NiTe3O8 (321) surface (space group #206), NM calculation; r²SCAN+rVV10 (remark: may be polar); γ_surf 1.2 J/m^2
Y2RuO6 (space group #15); DFT (r2SCAN); volume 13 Å^3/atom
RuTeS (space group #31); r²SCAN+rVV10; crystal density 7.58 g cm⁻³; decomposition energy ΔE_d (compound minus competing phases) 103 meV/atom; cohesive energy of the solid 4.56 eV/atom
ordered Sr1.5Ca1.5Al2TeO9 (space group #150); DFT (r2SCAN); formation energy from the elements -2.8 eV/atom
LaNi3Sb2O12 (space group P-3); DFT (r2SCAN) (remark: the magnetic order is undecided); maximum local magnetic moment 1.87 μ_B; μ_0M 0.17 T; spin polarization ratio at the Fermi energy (absolute value) 100 %; FM stabilisation energy against the most favourable competing order 0.0 meV per magnetic atom
TiFeCoSi (space group Fm-3m); DFT (r2SCAN); elastic shear modulus 133 GPa; modulus of elasticity 329 GPa
CuInSiSe4 (space group #82); DFT (r2SCAN); crystal density 4.91 g cm⁻³; decomposition energy ΔE_d (compound minus competing phases) 4 meV/atom; cohesive energy of the solid 3.55 eV/atom
CuIn3Si2 (space group #12); DFT (r2SCAN); crystal density 5.86 g cm⁻³; decomposition energy ΔE_d (compound minus competing phases) 51 meV/atom; cohesive energy of the solid 3.39 eV/atom; N(E_F) 0.24 per eV per atom